crystal	case	method	remark	result
H/Si0.5Ge0.5(100)-(2×1) at a coverage of one H on each dimer atom	etch step (*Si)SiH3 + *Ge-H → *Si + *Ge + SiH4(g) (SiH4 leaving, with a neighbour's H; once the site has reacted with 2 H2), at the Si that starts bonded to H at 1.48, H at 1.48, H at 1.49 and Si at 2.35 Å, whose 2.35 Å bond breaks, 1.22 nm² cell	transition-state theory on HSE06-D3(BJ)//r2SCAN+rVV10 with a ωB97M-V cluster correction	r2SCAN+rVV10 missed its lab check on barriers; one random arrangement of the alloy	log₁₀ k at 25 °C (barrier crossing, k in s⁻¹) -14.7; log₁₀ k at 250 °C (barrier crossing, k in s⁻¹) -2.1; log₁₀ k at 600 °C (barrier crossing, k in s⁻¹) 4.6
α-cristobalite SiO2(101) surface with a single-silanol density of 4.9 nm⁻²	reaction O-H* + SiMe3Cl → O-SiMe2Cl* + CH4 (first ligand exchange), 1.63 nm² cell	transition-state theory on ωB97M-V//r2SCAN+rVV10	r2SCAN+rVV10 missed its lab check on barriers; a lower path may exist; other bonds change too	log10 k (s⁻¹) for barrier crossing from the adsorbed state, 300 °C -4.9; log10 k (s⁻¹) for barrier crossing from the adsorbed state, 400 °C -2.4
otherwise H-covered Si(110)	reaction GeCl4(g) → GeCl3* + Cl* (dissociative adsorption) at two bonded surface atoms (bare Si and bare Si), 1.25 nm² cell	transition-state theory on r2SCAN+rVV10	this method missed its lab check on barriers	log10 k (s⁻¹) for barrier crossing from the adsorbed state, 800 °C 11.8; log10 k (s⁻¹) for barrier crossing from the adsorbed state, 1000 °C 11.9